Calculated properties

crystal  symmetry  functional  remark  result
Li3TlF6  P31c, No. 159  r²SCAN+rVV10  -  density 5.27 g/cm³; energy above competing phases 58 meV/atom; cohesive energy 3.94 eV/atom
BeCN2  I-42d  r²SCAN+rVV10  -  strength per volume of all the infrared lines between 1800 and 2500 cm⁻¹ 66.86 km/mol per Å³
TiVO3  R-3, No. 148  r²SCANh  -  calculated least direct gap 1.69 eV; density 4.72 g/cm³; energy above competing phases -31 meV/atom
FeAuO2  R-3m  r²SCAN+U  -  volume 12 Å³ per atom
Na3Al2V3O12  Ia-3d, No. 230  r2SCAN  -  bulk modulus 109 GPa
Pd3Pt5Se8  Pmmm, No. 47  r2SCAN  without scattering by electrons  lattice thermal conductivity along a at 300 K by the Boltzmann equation in r2SCAN 24.60 W/(m K); lattice thermal conductivity along b at 300 K by the Boltzmann equation in r2SCAN 18.94 W/(m K); lattice thermal conductivity along c at 300 K by the Boltzmann equation in r2SCAN 16.08 W/(m K); mean lattice thermal conductivity with one isotope of each element at 300 K by the Boltzmann equation in r2SCAN 20.39 W/(m K); lattice thermal conductivity in its best direction at 300 K by the Boltzmann equation in r2SCAN 24.60 W/(m K)
YIr2Ge2  P4/nmm  r²SCAN, with independent particles  -  film's extinction coefficient k at 193 nm 1.81; film's refractive index n at 193 nm 2.14; thickness for an optical density of 3 at 193 nm 58 nm
LuCu6Ta7O22(100)  C2, No. 5  r2SCAN  -  ionization potential 5.5 eV